DFT results

We ran HSE06 on Mn substituting for Zn (site 2 of 2) in MgHg3Zn2O6 (P3m1) (1 in 6) (remark: doubtful: the moment doesn't fit the electron count, so bands are partly filled on this k-mesh) and found that its computed energy gap between occupied and unoccupied states is 0.000 eV, its net spin magnetisation per cell is 4 μ_B and its maximum atom-resolved spin moment is 3.130 μ_B.

When a V_W^{0} center (site 2 of 2) in ordered W0.75Mo0.25S2 (No. 187) (36-atom supercell) is calculated with TPSS, the computed energy gap between occupied and unoccupied states is 0.098 eV.

When a V_Hg^{0} center (site 1 of 2) in Mg2Hg2ZnTe5 (No. 8) (30-atom supercell) is calculated with PBE0, the computed energy gap between occupied and unoccupied states is 0.000 eV.

When Si substituting for N (site 4 of 8) in GaAl7N8 (Cm) (6.25% Si) is calculated with PBEsol+D3(BJ), the computed energy gap between occupied and unoccupied states is 0.000 eV.

We ran PBE on a V_Si^{0} center in CaSi2 (No. 212) (24-atom supercell) and found that its computed energy gap between occupied and unoccupied states is 0.000 eV.

When a neutral In vacancy (site 3 of 4) in In4Al3GaSe12 (R3) (40-atom cell) is calculated with PBE (remark: doubtful: the moment doesn't fit the electron count, so bands are partly filled on this k-mesh), the computed energy gap between occupied and unoccupied states is 0.000 eV.

When a Pb_In center (site 2 of 2) in In2GaAl2As5 (No. 8) (1 out of 6) is calculated with PBEsol, the computed energy gap between occupied and unoccupied states is 0.000 eV.

When a V_Si^{0} center (site 2 of 2) in ordered Ge0.25Si0.75O2 (No. 5) (24-atom supercell) is calculated with PBE0@PBE, the computed energy gap between occupied and unoccupied states is 2.783 eV, the net spin magnetisation per cell is 4 μ_B and the maximum atom-resolved spin moment is 0.560 μ_B.